DFT results

Q: What does r2SCAN+rVV10 give for single Ti atom on free-standing monolayer 1H-MoSe2 with a single Mo vacancy (remark: this method missed its lab check)?
A: The Eb at the lowest-energy site, relative to the free atom (positive = bound) is 11.43 eV, the adsorption energy at the most stable site relative to bulk Ti, negative if more stable than the bulk is -6.56 eV and the ΔE at the most stable site, relative to an adatom on the defect-free sheet is -9.45 eV.

Q: What does ωB97M-V//ωB97X-D3(BJ) give for the Mn(CO)4 + H⁻ channel of DEA to gaseous MnH(CO)4 (remark: not checked against measurements; a ground state's spin is unsure)?
A: The thermochemical threshold Eth(0 K) is 2.13 eV.

Q: What does ωB97M(2)//PBE0-D3(BJ) give for the gas-phase reaction [La(SH)3]2 → 2 La(SH)3 (remark: not checked against measurements)?
A: The enthalpy change of dissociation at 298 K is 283.7 kJ mol⁻¹.

Q: What does r2SCAN+rVV10 give for a free-standing (100) film of 8 cation layers cut from tetragonal (P42/nmc) HfO2 (indexed on a 3.6 × 3.6 × 5.2 Å cell, with 1 × (O replaced by 2 Cl) on each face per 37 Å² cell) (remark: not checked against measurements; it may have no barrier to the lower form; only metastable; the k-mesh can miss a band edge)?
A: The mean IE of the two faces is 8.28 eV, the electron affinity averaged over both surfaces is 4.19 eV and the theoretical E_gap (counting any surface states) is 4.09 eV.

Task: estimate the B2GP-PLYP-D3(BJ)//ωB97X-D3(BJ) result for the gas-phase dissociative electron attachment e⁻ + LaCl3(NCMe) → LaCl2(NCMe) + Cl⁻ (NCMe: acetonitrile) (remark: not checked against measurements).
Answer: thermochemical threshold Eth(0 K) 1.66 eV

Task: estimate the PBEsol on r2SCAN+rVV10 geometries result for BaZrO3 (perovskite) ((001) film at +3% biaxial strain, space group Ima2, pseudocubic axes a ≤ b) (remark: not checked against measurements; its symmetry isn't settled).
Answer: average BEC of O along a -2.89 e, mean Born effective charge Z*bb of O -2.89 e and average dynamical effective charge of oxygen in the c direction -3.05 e

Q: What does HSE06 ΔSCF on r2SCAN geometries give for a Ga atom (neighbours O at 1.78, 1.83, 1.88 and 2.04 Å; nearest metal Ga at 2.85 Å; 3.0 Å from the defect) at an O vacancy (charge +2; the missing O was bonded to 1 In and 2 Ga; nearest metals Ga at 2.2 Å, In at 2.6 Å, Ga at 3.0 Å, Zn at 3.4 Å and In at 3.5 Å) in amorphous InGaZnO_x (In/Ga/Zn molar ratio 1/3/2) (remark: not checked against measurements; a learned potential made the glass; includes a lasting rearrangement of the glass; without the cell's charged background, about 0.2 eV higher per unit of positive charge)?
A: The Ga 2p binding energy relative to the average for gallium in the defect-free film is 0.69 eV.

Q: What does ωB97X-D3(BJ) give for the gas-phase abstraction Ru(cymene)(chd) + H → Ru(cyclo[C(CH(CH2)(CH3))CHCHC(CH3)CHCH])(chd) + H2 (chd: 1,3-cyclohexadiene, cymene: p-cymene)?
A: The r(C–H) of the reacting bond in the first reactant is 1.10 Å, the MBO of the reacting C–H bond in reactant 1 is 0.97, the Ru partial charge in the first reactant (Hirshfeld scheme) is 0.32 e and the Hirshfeld charge q(C) at the first reactant's reaction site is -0.12 e.

Q: What does r2SCAN+rVV10 give for the reaction Si-C + HF → Si-F + H-C of one molecule with one Si-C bond in hydrogenated amorphous silicon carbonitride (SiCN:H) with 21% H (modelled as Si46N32C26H28) (at one 1.91 Å bond picked as typical, with the attacked Si bonded to 2 N and 2 C, and the leaving C to 4 Si at angles of 98°, 118° and 137° to the bond, in the product) (remark: the glass is a bond-switching model; other bonds change too)?
A: The Bader atomic charge Q of the attacked silicon centre is 2.95 e, the Bader charge q(C) of the leaving atom is -2.07 e, the net atomic charge of the molecule's F from Bader analysis is -0.88 e and the AIM charge on the hydrogen atom being transferred is -0.01 e.

Q: What does RPBE-D3//r2SCAN+rVV10 give for AlMe2Cl adsorbed on α-cristobalite SiO2(101) with 4.9 OCH3 per nm² (coverage 0.61 per nm², reacted: split into AlCH3Cl (on O) and C2H6 (with CH3 from the surface, unbound), 1 Al-C bond opened) (remark: not checked against measurements; counts from the monomer, though the vapour can be largely dimers; other products may be lower)?
A: The reactive chemisorption energy, gas-phase reference (negative = exothermic) is -2.98 eV.

Task: estimate the GGA-PBEsol result for ZrCuGe (Pnma) (r2SCAN structure, axes b < a < c).
Answer: ρ₀λ product along a (constant mean free path approximation) 14.0 ×10⁻¹⁶ Ω m², product of bulk resistivity and electron mean free path for current along b, with constant mean free path 25.8 ×10⁻¹⁶ Ω m², ρ₀λ product along c (constant mean free path approximation) 24.7 ×10⁻¹⁶ Ω m² and ρλ product (constant mean free path, from the direction-averaged conductivity) 19.9 ×10⁻¹⁶ Ω m²

Task: estimate the rev-vdW-DF2 result for *CH3NH → *CH2NH + *H over Ru(10-15) (remark: this method missed its lab check).
Answer: activation energy (Ea) relative to the adsorbed reactant state 0.52 eV

Task: estimate the scalar-relativistic PBE0 result for an isolated pair of neutral Ni and Nb atoms (lowest electronic state found, relative to the separate atoms) (remark: not checked against measurements).
Answer: potential energy of interaction with the atoms 0.6 Å apart 1003.6 eV, potential energy of interaction with the atoms 0.7 Å apart 538.6 eV, potential energy of interaction with the atoms 0.8 Å apart 300.7 eV, potential energy of interaction with the atoms 0.9 Å apart 175.1 eV, potential energy of interaction with the atoms 1 Å apart 104.6 eV and potential energy of interaction with the atoms 1.1 Å apart 62.61 eV

Q: What does rev-vdW-DF2 give for SiHI2 adsorbed on Ni/Si-terminated NiSi(010) (axes b < a < c) (remark: a bond is so stretched that an adsorbate may be little more than its pieces; some starts fell apart, so it may be short-lived)?
A: The nearest-neighbour I_ads–Ni_surf distance is 2.61 Å, the nearest-neighbour Si_ads–Ni_surf distance is 2.18 Å, the nearest-neighbour I_ads–Si_surf distance is 2.85 Å, the d(Si–H) in the adsorbate is 1.50 Å and the d(Si–I) in the adsorbate is 2.62 Å.

Q: What does ωB97M-V/SMD//B3LYP-D4 give for the cleavage of the Si-O bond in the hydrogen silsesquioxane model cluster SiH3-OSiH3 by aqueous HF (3 extra explicit H2O, [etchant] = 1 M, associative pathway) (remark: this method missed its lab check; the change with temperature is unreliable)?
A: The overall free-energy barrier ΔG‡ (80 °C, largest climb from the reactants or any earlier minimum) is 61.8 kJ mol⁻¹ and the log10 of the Eyring rate constant per bond (s⁻¹) at 80 °C and 1 M etchant is 3.7.

Q: What does RPBE on rescaled r2SCAN geometries give for a freestanding (111) thin film (t = 1.82 nm) of cubic AlIr (#221) (21-layer slab, Al-terminated on both sides) (remark: not checked against measurements)?
A: The energy per atom relative to the bulk crystal at 0 K (excess atoms referenced to Al metal) is 0.107 eV atom⁻¹ and the excess energy per unit nominal surface area at 0 K with metallic aluminum as the reference for surplus atoms is 1.13 J/m².

Q: What does PBEsol on HSE06 geometries give for the point defect Ir_Si in silicon (charge 0, spin 1/2, about C3v symmetry, nucleus: Si with 1 Ir at 2.31 Å and 3 Si at 2.35 to 2.39 Å, 2.31 Å from the atom with the most spin, mean of 3 alike) (remark: rough, as it's sensitive to the k-mesh; the isotropic part lacks core polarization)?
A: The A_iso(²⁹Si) is -4.18 MHz and the axial component b of the ²⁹Si hyperfine tensor (A∥ = a + 2b) is -2.21 MHz.

Q: What does HSE give for Mg and Sn co-doped wurtzite GaN (8.33% and 8.33% of cation sites, respectively) (zero stress, one Ga40Mg4Sn4N48 special quasirandom structure (SQS), single-domain) (remark: the same calculation in r2SCAN+rVV10 missed its lab check)?
A: The piezoelectric coefficient d33 is 3.6 pm/V, the piezoelectric coefficient d31 is -1.7 pm/V, the piezoelectric coefficient d15 is -3.5 pm/V and the effective d33,f of a film clamped by its substrate, along c is 2.67 pm/V.

Q: What does r2SCAN-D4//ωB97X-D3(BJ) give for the gas-phase ion-pair formation e⁻ + Fe(allyl)2 → Fe(allyl)⁺ + allyl⁻ + e⁻ (remark: not checked against measurements; a ground state's spin is unsure)?
A: The thermochemical threshold Eth(0 K) is 9.63 eV.

Q: What does GGA-PBEsol give for anatase TiO2 with 4 interstitial H and 1 Ti vacancy in 16 formula units (lowest in energy of the arrangements tried, relaxed to σij = 0, P-4 space group, indexed on the ideal anatase cell with a ≤ b) (remark: not checked against measurements)?
A: The lattice constant a is 3.765 Å, the lattice parameter b is 3.765 Å, the lattice constant c is 9.601 Å and the Vf.u. is 34.02 Å³.

Task: estimate the r²SCAN result for the point defect Gd_Ga in gallium nitride (electrically neutral).
Answer: radial distance R of the 3 nearest N atoms from Gd 2.20 Å, radial force constant kr between Gd and each of its 3 nearest N neighbours 11.2 eV/Å², Gd–N distance (4th nearest N atom) 2.22 Å and bond-stretching force constant k between Gd and its 4th closest N atom 9.9 eV/Å²

Q: What does RPBE give for interfacial Zr at coincident Mo(001)/TiN(001) (one solute per 0.79 nm² of interface, lattice-matched at 8:9 surface cells with a 45° twist, mismatch strain of -0.7% and -0.7% taken up by TiN) (remark: not checked against measurements; an idealized interface, with no sites tried inside the TiN)?
A: The min E_seg vs. substitutional solute in bulk Mo (E_seg < 0: segregation favored) is -1.41 eV.

Q: What does r2SCAN+rVV10 give for NH3 on unpassivated, bare Nb(110) (adsorbed as the whole molecule, 0.81 per square nanometre) (remark: this method missed its lab check)?
A: The electronic adsorption energy ΔE_ads, exothermic negative is -1.11 eV.

Task: estimate the r2SCAN+rVV10 result for the reaction Si-C + HF → Si-F + H-C of one molecule with one Si-C bond in amorphous organosilica (SiCOH) with a quarter of its siloxane linkages replaced by Si-CH2-Si (represented by Si32C16O48H32) (at one 1.87 Å bond picked for a low product, with the attacked Si bonded to 2 O and 2 C, and the leaving C to 2 H and 2 Si at angles of 107°, 111° and 116° to the bond, in the product) (remark: the glass is a bond-switching model).
Answer: d(Si–C) between the attacked and leaving atoms 3.58 Å, d(Si–F) between the attacked atom and the F from the molecule 1.60 Å, d(F_molecule–H_transferred) 2.42 Å and distance between the leaving C and the transferred H 1.09 Å

Task: estimate the r2SCAN-D4//ωB97X-D3(BJ) result for the reaction PtBr2(g) → PtBr(g) + Br(g) (remark: not checked against measurements).
Answer: dissociation energy at 0 K 3.69 eV

Task: estimate the PBEsol on rescaled r2SCAN geometries result for the Cu-H pair (Cu on Al's site and interstitial H) in Al (Fm-3m) (108-site supercell, 3.27 Å apart, sharing 2 host neighbours, H beside 4 Al) (remark: not checked against measurements; takes r2SCAN's k-mesh correction, which is too large for this functional).
Answer: binding energy of the complex (positive if association is favoured) 0.013 eV

Task: estimate the optB88-vdW//rev-vdW-DF2 result for the reaction 2 Ru(dmbd)(CO)3(g) + 9 SiH2Cl2(g) → Ru2Si3(s) + 6 SiHCl3(g) + 4 CH3CCH(g) + 6 CO(g) + 8 H2(g) (dmbd: 2,3-dimethylbutadiene) (remark: this method missed its lab check, putting depositions too far uphill).
Answer: reaction energy (electronic) 9.85 eV, ΔG_rxn (200 °C, each gas at 1 bar) 0.31 eV, ΔG_rxn (300 °C, each gas at 1 bar) -1.41 eV and ΔG_rxn (400 °C, each gas at 1 bar) -3.13 eV

Task: estimate the r2SCAN+rVV10 result for a single Mo adatom on Cu(111) with Ni in a quarter of its top layer (remark: not checked against measurements; the added element's arrangement is assumed).
Answer: hopping barrier along the easiest diffusion direction 0.381 eV

Q: What does r²SCAN give for orthorhombic titanium disilicide (#70) (C54 crystal, b axis shortest and c longest, [010](001) shear loading, all stresses but the applied shear relaxed)?
A: The ρv² of the slowest elastic wave under 14% shear strain is 72.5 GPa and the ρv² of the slowest elastic wave under 21% shear strain is 43.1 GPa.

Q: What does r2SCAN on r2SCAN+rVV10 geometries give for a surface Mo atom (bonded to O and 10 Mo, and to C of the adsorbate; 0.9 Å below the adsorbate-free surface's top heavy atom) beside intact adsorbed 1,3-dimethylimidazol-2-ylidene on half-monolayer (2×1) phase of O in triply coordinated sites on Mo(110) (adsorbed at an areal density of 0.89/nm²)?
A: The ground-state Bader charge of Mo is 0.61 e and the Bader charge on Mo in the core-hole state, including the charge of the hole is 0.17 e.

Q: What does HSE give for the point defect As_B in c-boron nitride (electrically neutral) (remark: from a small supercell, whose images affect the defect strongly)?
A: The on-site force constant of As along the softest direction is 27.9 eV/Å², the As self-force constant in the principal direction of intermediate stiffness is 45.3 eV/Å² and the on-site spring constant k_max of arsenic in the direction of greatest stiffness is 45.3 eV/Å².

Task: estimate the ωB97X-D3(BJ) result for gaseous SiF(OSiH3) (name: fluoro(siloxo)silicon).
Answer: distance between the central Si atom and a coordinating F atom 1.625 Å, distance between the central Si atom and a coordinating O atom 1.632 Å and F-Si-O angle (at the central atom) 101 degrees